formula, space group, system, method, remark, result, measured
BaLaThCu3Sb4, P1, -, "AMSET without the carriers' screening of phonons (r²SCAN's bands fitted to HSE06's, with spin-orbit coupling)", -, "relative contribution of polar optical phonons to hole scattering in the pure crystal at room temperature 96 %; best-to-worst-axis S²σ ratio at room temperature from AMSET, at the hole concentration that maximises the best-axis S²σ 1.7; maximum p-type power factor along the best axis at room temperature from AMSET 48.9 μW/(cm K²); σ (p = 10¹⁹ cm⁻³, 300 K, AMSET) 177 S/cm; μ_h (p = 10¹⁹ cm⁻³, 300 K, AMSET) 111 cm² V⁻¹ s⁻¹", -
NdZn2Ga2, I4/mmm, -, linear response in r²SCAN, -, electron-phonon coupling constant λ 0.33, -
cubic BaSnO3, Pm-3m, -, "AMSET without the carriers' screening of phonons (r²SCAN's bands fitted to HSE06's, with spin-orbit coupling)", -, "p-type carrier mobility at 900 K computed with AMSET 1 cm² V⁻¹ s⁻¹; (S²σ)_max for hole doping (AMSET, T = 900 K) 6.1 μW/(cm K²); Seebeck coefficient calculated with AMSET at 900 K and a hole concentration of 10¹⁹ cm⁻³ 646 μV/K; dimensionless figure of merit at 900 K, optimized over hole concentration, for an assumed phonon thermal conductivity 0.48; AMSET-calculated p-type mobility at 900 K along the axis with the second-highest mobility 1 cm² V⁻¹ s⁻¹; hole POP scattering rate at 900 K (undoped crystal) 1173.7 per ps", -
FePtO2, R-3m, -, r²SCANh, -, average volume per atom 11.4 A^3/atom, -
Fe2O3, Imm2, -, r²SCAN+U, -, E_f -1.54 eV/atom, Fe2O3 (R-3c): formation enthalpy = -824.2 kJ/mol
Li2Ti2NiPdIn2, P-4m2, -, r²SCAN, -, bulk modulus 115 GPa, -
Hg3Cd3Zn2S8, R3m, temperature: 300, Boltzmann equation in r²SCAN+rVV10, -, "BTE-calculated mean phonon thermal conductivity κ_ph at room temperature using the r²SCAN functional 1.12 W m-1 K-1; lattice thermal conductivity along the least conductive direction at room temperature (BTE, r2SCAN) 1.09 W m-1 K-1; κ_ph anisotropy ratio (max/min, 300 K, r2SCAN-BTE) 1.05; mean relative phonon linewidth at room temperature (dispersion-corrected r2SCAN) 3.4 %; relative coherence contribution to the lattice thermal conductivity at room temperature (BTE, r2SCAN) 14.10 %", -
FeOs2GaAlSi3, P-1, -, r²SCAN, -, average volume per atom 13.6 A^3/atom, -
LiY3MgAs4, R3m, -, HSE, -, calculated E_g^dir 1.45 eV, -
Zr9S2, P21/c, -, GGA-PBEsol, -, bulk modulus 118 GPa, -
InAl3SbAs3, R3m, -, r²SCAN, -, bulk modulus 65 GPa, -
NbNiB, Pnma, -, r²SCAN, -, E_f -0.62 eV/atom, -
Y2ZnAlSiAsO2, R3m, -, r²SCAN+rVV10, -, average volume per atom 17.3 A^3/atom, -
BaAgP3, P212121, -, r²SCAN, -, bulk modulus 48 GPa, -
Sr3IrO6 (010), P21/c, -, r²SCAN, -, specific surface energy 1.17 J/m2, -
WRe2C, P3m1, -, r²SCAN, -, average volume per atom 12.7 A^3/atom, -
NiPtO2, R-3m, -, r²SCAN+U, -, average volume per atom 10.8 A^3/atom, -
LaPd3O4, Pm-3n, -, r²SCAN, -, calculated energy gap 0.00 eV, -
ZrCoIn, P-62m, -, r²SCAN, -, crystallographic density D_x 8.27 g/cm3; energy relative to competing phases 60 meV/atom; crystal binding energy relative to isolated atoms 4.58 eV/atom; D(E_F) 0.67 per eV per atom, -
HfTaCo (111), P4/mbm, no spin, r²SCAN, -, E_vac − E_F 4.07 eV, -
CuAl4As3Te2 (001), I-4m2, -, r²SCAN, may be polar, specific surface energy 1.08 J/m2, -
CaPbSnSe3, P3m1, -, r²SCAN+rVV10, -, average volume per atom 27.5 A^3/atom, -
Li2LaSe2, P-3m1, -, r²SCAN+rVV10, -, crystallographic density D_x 4.68 g/cm3; energy relative to competing phases 13 meV/atom; crystal binding energy relative to isolated atoms 4.32 eV/atom; D(E_F) 0.20 per eV per atom, -
CrRhMoO6, P42nm, -, r²SCAN+U, -, maximum local magnetic moment 2.34 μ_B; magnetization 0.00 T; E(lowest non-FM order) − E(FM) -9 meV per magnetic atom, -
Hf2Zr2Os2PdPtSb4, R3m, (11-23) surface, r²SCAN, may be polar, specific surface energy 1.79 J/m2, -
HfZrN2, P63/mmc, spin-orbit: if heavy, "the Boltzmann equation for a metal (r²SCAN, scaled by Ziman's formula, with PBEsol's spin-orbit correction)", -, "phonon-limited resistivity at 77 K from the Ziman formula (r2SCAN, including any spin-orbit correction) 3.25 μΩ·cm", -
rutile NiO2, -, no spin, r²SCAN, -, crystallographic density D_x 5.80 g/cm3; crystal binding energy relative to isolated atoms 4.20 eV/atom; D(E_F) 0.862 per eV per atom, -
LaMg11Zn, C2/m, -, r²SCAN, -, "highest zone-centre vibrational wavenumber excluding the longitudinal-optical (LO) shift 347 cm-1; lowest optic-mode frequency ω_opt,min 60 cm-1; La vibrational wavenumber (in phase with its own images) 90 cm-1", -
MgGa(BO3)(CO3), R3, -, r²SCAN+rVV10, -, shear elastic modulus 81 GPa; E-modulus 206 GPa, -
α-HoAlB4, -, -, r²SCAN, -, crystallographic density D_x 6.46 g/cm3; energy relative to competing phases -5 meV/atom; D(E_F) 0.09 per eV per atom, -
IrBe2Al, Fm-3m, (110) surface, GGA-PBEsol, -, E_vac − E_F 4.89 eV, -
NiCu3Ga4Al4, I-42m, -, r²SCAN, -, width of the hyperbolic energy window 0.00 eV; CIELAB chroma C*_ab 26; L* value 70; a* 19; b* (yellowness/blueness) -18; lowest plasma energy ħω_p over all polarisations 7.89 eV, -